| compound | symmetry | system | functional | result | expt. |
|---|---|---|---|---|---|
| hexagonal AcIr3Zn2 | P6/mmm | (11-21) surface | r²SCAN | surface energy 1.56 J/m² | - |
| tetragonal Cu2BeGeSe4 | I-4 | bands: hse06, direction: fastest, kelvin: 300, field: 100, length: 50 | ensemble Monte Carlo (on r²SCAN's valleys corrected by HSE06) | electron mobility along the field by Monte Carlo 460 cm²/(V s) | - |
| tetragonal Ba4BiAsO | I4mm | - | r²SCAN | electronic permittivity by r2SCAN 8.12 | - |
| monoclinic Ag2CdGeSeS3 | Cm | - | DD-RSH-CAM with spin-orbit coupling | calculated excess of the least direct gap over the band gap by DD-RSH-CAM 0.00 eV | - |
| monoclinic YMoN3 | C2/c | temperature: 300, mass of: Mo, mass: 184.0 | Boltzmann equation in the hybrid HSE06, with Mo's mass set to 184 | share of the lattice thermal conductivity that is tunnelling between modes at 300 K by the Boltzmann equation in HSE06, with one element's mass changed 4.72 %; share of the heat-carrying phonons' scattering that is by four-phonon collisions at 300 K by the Boltzmann equation in HSE06, with one element's mass changed 3.6 %; free path beyond which half of the heat is carried at 300 K by the Boltzmann equation in HSE06, with one element's mass changed 43.5 nm; lattice thermal conductivity along a at 300 K by the Boltzmann equation in HSE06, with one element's mass changed 6.20 W/(m K); lattice thermal conductivity along b at 300 K by the Boltzmann equation in HSE06, with one element's mass changed 5.02 W/(m K); lattice thermal conductivity along c at 300 K by the Boltzmann equation in HSE06, with one element's mass changed 9.47 W/(m K) | - |
| rhombohedral Mg4ZnS5 | R3m | - | r²SCAN+rVV10 | lattice thermal conductivity along a at 300 K by the Boltzmann equation in r2SCAN 20.30 W/(m K); lattice thermal conductivity along b at 300 K by the Boltzmann equation in r2SCAN 20.30 W/(m K); lattice thermal conductivity along c at 300 K by the Boltzmann equation in r2SCAN 10.64 W/(m K); free path beyond which half of the heat is carried at 300 K by the Boltzmann equation in r2SCAN 55.8 nm; mean lattice thermal conductivity with one isotope of each element at 300 K by the Boltzmann equation in r2SCAN 17.85 W/(m K); share of the heat-carrying phonons' scattering that is by four-phonon collisions at 300 K by the Boltzmann equation in r2SCAN 10.5 % | - |
| orthorhombic ScMoO4 | Pbcn | - | r²SCAN0 | calculated band gap 2.58 eV | - |
| orthorhombic CaCuAl4 | Cmcm | - | r²SCAN+rVV10 | net moment 0.00 μB per atom | - |
| monoclinic Na2Lu2B2TeO10 | P21/c | - | an optimally tuned hybrid (PBE-based, with a spin-orbit correction) | calculated excess of the least direct gap over the band gap, by the optimally tuned hybrid 0.06 eV | - |
| rhombohedral calcium cyanamide | R-3m | - | HSE | energy of formation -0.90 eV per atom | formation enthalpy -84 kcal/mol (298 K) |
| Mg3V2O8 | Cmce | - | r²SCAN | bulk modulus 121 GPa | - |
| rhombohedral silver bismuth telluride | R-3m | - | r²SCAN+rVV10 | net moment 0.00 μB per atom | - |